Computed values

Task: estimate the r²SCAN molecular dynamics result for the recoil ejection of OH from the surface of β-Si3N4(0001) slab carrying 6.0 OH and 6.0 NH per square nanometer (kick along the outward normal to the group OH as a whole, which has 1 O-Si bond to the surface and whose O is outermost, 1.50 nm² cell at 0 K, one trajectory after a recoil of 7.048 eV).
Answer: surface-normal KE of OH at 6.14 fs 5.54 eV, surface-normal KE of OH at 12.84 fs 3.63 eV, surface-normal KE of OH at 22.07 fs 1.97 eV, surface-normal KE of OH at 35.57 fs 0.99 eV and surface-normal KE of OH at 52.07 fs 0.63 eV